compound, space group, functional, remark, E_f [eV atom⁻¹], measured
tetragonal YRuSi, P4/nmm, HSE06, -, -1.00, -
orthorhombic CaLaRuNi, Amm2, LDA, -, -0.08, -
tetragonal Mg2PbGeAs4, I-4, PBEsol, -, -0.16, -
trigonal Ga2B4As3Sb3, P3m1, PBEsol, -, 0.16, -
cubic HfPdAgAl, F-43m, LDA, -, -0.52, -
trigonal Cd2SCl2, P-3m1, vdW-DF3-opt2, -, -1.02, -
trigonal InBNP, P3m1, r2SCAN, -, -0.26, -
orthorhombic CsPH2, Imm2, r2SCAN, -, -0.37, -
tetragonal NiCu2Zn3, P4/mmm, HSE06, -, -0.15, -
BaLaPd2As2, P-3m1, r2SCAN, -, -1.27, -
tetragonal Ba2Ag, I4/mcm, r2SCAN, -, -0.14, -
Lu2PdAg, P4/mmm, HSE06, -, -0.69, -
cubic LaAlCl6, Fm-3m, AM05, -, -1.82, -
orthorhombic YAuOS, Cmme, HSE06, -, -2.06, -
orthorhombic HfAgInSn, Pmmm, r2SCAN, -, -0.13, -
wurtzite-kesterite silver zinc tin sulfide, -, HSE06, doubtful: it includes the strain energy of another functional's geometry, -0.51, -
Lu3Zr2N4, P-3m1, HSE06, doubtful: it includes the strain energy of another functional's geometry, -1.64, -
hexagonal barium fluoride, P-62m, PET-MAD-S 1.6 (machine-learned potential), -, -4.20, BaF2 (Fm-3m): formation enthalpy -1207.1 kJ/mol (298 K)
tetragonal Ba2InO3F, P4/nmm, r2SCAN, -, -2.81, -
Mg2Cd3ZnO6, C2, PBEsol, -, -1.55, -
rhombohedral Sc3Pb2, R-3m, r2SCAN, -, -0.35, -
trigonal Ta2CO, P3m1, PBEsol, -, -0.81, -
orthorhombic Sr2CoO3, Immm, PBEsol, -, -2.21, -
trigonal Cs2SnH6, P-3m1, HSE06, -, -0.04, -
Cu2CdSiSTeSe2, Cm, TPSS, doubtful: it includes the strain energy of another functional's geometry, -0.29, -
tetragonal Cs2TlVSe4, I-42m, mBEEF, -, -0.99, -
tetragonal BaAg2SiS4, I-42m, r2SCAN+D3(BJ), -, -1.12, -
MgHgZn2TeSe3, Cm, r2SCAN, -, -0.76, -
hexagonal V2Rh3Ir3, P-6m2, AM05, doubtful: it includes the strain energy of another functional's geometry, -0.46, -
V6PtCd, Pm-3, PBEsol, -, -0.09, -
triclinic Cs2Sb2OTe3, P1, r2SCAN, -, -0.84, -
orthorhombic Hf6W3PdAu2, Cmmm, WC, doubtful: it includes the strain energy of another functional's geometry, -0.32, -